We ran HSE06-D3(BJ) on the band of the rock of NH2 bonded to Si (4 modes per cell) at the reacting site after the step N-H* + HfCl4 → N-HfCl3* + HCl on (101) facet of SiO<sub>2</sub> (α-cristobalite) terminated by NH<sub>2</sub> at an areal density of 4.9 nm⁻² (1.6 nm² surface cell) (remark: such values missed their lab check in r2SCAN+rVV10; one of several forms of this termination; the product may have lower forms; less sure, as it couples to atoms that were held) and found that its harmonic wavenumber (intensity-weighted mean) is 871 cm-1.

When the band of the Ge-B stretch of BH2 bonded to Ge and Si (mixed with the bend of SiH bonded to B and two Si; one mode per cell) at the reacting site after the step BH3(g) → BH2* + H* (at the two atoms of one dimer (bare Si and bare Ge)) on otherwise H-terminated Si(001)-2×1 (2.4 nm² surface cell) is calculated with rev-vdW-DF2 (remark: the product may have lower forms), the harmonic wavenumber is 513 cm-1.

We ran rev-vdW-DF2 on the band of the in-plane vibration of H bonded to three Mo (the higher in wavenumber of 2 such; one mode per cell) at the reacting site before the step Cl* + H* → HCl (earlier: HCl dissociates at a bond to H) on bare Mo(110) surface (1.1 nm² surface cell) (remark: such values missed their lab check in r2SCAN+rVV10) and found that its harmonic wavenumber is 878 cm-1.

When C<sub>Si</sub> in beta-Si<sub>3</sub>N<sub>4</sub> (charge 0, Cs symmetry, local vibrational mode: the 2nd highest of 3, in a phonon gap) is calculated with PBEsol at r2SCAN's lattice (remark: its lab check passed, but had no case like this; may lie within the host's longitudinal optical band), the harmonic wavenumber is 758 cm-1.

We ran DFT-PBEsol on the band of the O-H stretch of hydrogen-bonded OH bonded to two Hf (2 modes per cell) at the reacting site before the step O-H* + HfBr4 → O-HfBr3* + HBr on hydroxylated m-HfO<sub>2</sub>(-111) (2.3 terminal OH and 2.3 μ-OH per nm²) (1.3 nm² surface cell) (remark: such values missed their lab check in r2SCAN+rVV10) and found that its harmonic wavenumber (intensity-weighted mean) is 2684 cm-1.

When N<sub>i</sub> in 4H-SiC [P6<sub>3</sub>mc] (4H polytype, charge 0, Cs symmetry, local vibrational mode: the 2nd highest of 4, mostly of atoms other than the defect's N) is calculated with DFT (r2SCAN), the harmonic wavenumber is 1053 cm-1, the harmonic wavenumber (¹⁵N in place of ¹⁴N at the defect's N) is 1053 cm-1 and the harmonic wavenumber (¹³C in place of ¹²C at a C 1.38 Å from the defect's N) is 1021 cm-1.

We ran DFT-PBEsol on the band of the rock of SiH2 bonded to two Ge (2 modes per cell) at the reacting site before the step H* + H* → H2(g) (with both atoms from the first of two neighbouring top atoms that aren't dimerised (SiH-H and SiH-H); each site atom also has an outer H) on H-covered Ge(001)-2×1, with its top layer of Si (2.6 nm² surface cell) and found that its harmonic wavenumber (intensity-weighted mean) is 348 cm-1.

When interstitial C in α-Al2O3 [R-3c] (charge 0, C1 symmetry, local vibrational mode: the highest of 2, mainly a stretch of O-C) is calculated with PBEsol at r2SCAN's lattice (remark: its lab check passed, but had no case like this), the harmonic wavenumber is 1350 cm-1.